Simulation summary

formula, symmetry, method, remark, result
CuZn9O10, "P1, no. 1", r2SCAN+U+rVV10, -, magnetisation 0.00 T; lead of parallel spins over the best other order -0.6 meV per magnetic atom
CuNi4O5, "C2/m, no. 12", r2SCAN+U, -, magnetisation 0.00 T
Ni2Ga2O5, "C2, no. 5", r2SCAN+U, -, magnetisation 0.13 T; lead of parallel spins over the best other order -43 meV per magnetic atom
FeOsO4, "P2_12_12, no. 18", r2SCAN, -, magnetisation 0.00 T
V4MnFe2, "P4/mmm, no. 123", r2SCAN, -, magnetisation 0.00 T; size of the spin polarisation at Fermi level 0.00 %
Cu4GeO4, C2/m, r2SCAN, the magnetic order is undecided, magnetisation 0.10 T; size of the spin polarisation at Fermi level 22 %
tetragonal Sr2FeOsO6, -, r2SCAN+U, -, magnetisation 0.00 T
Li8Mn3Ge4O15, P1, r2SCAN+U, the magnetic order is undecided, magnetisation 0.17 T; lead of parallel spins over the best other order -162.4 meV per magnetic atom
double perovskite Ca2FeOsO6, P21/c, r2SCAN+U, -, magnetisation 0.20 T; lead of parallel spins over the best other order 9 meV per magnetic atom
Ni2TiSiO6, "Pm, no. 6", r2SCAN+U, the magnetic order is undecided, magnetisation 0.11 T
VO, "Pmmn, no. 59", r2SCAN+U, -, magnetisation 0.00 T; lead of parallel spins over the best other order -329 meV per magnetic atom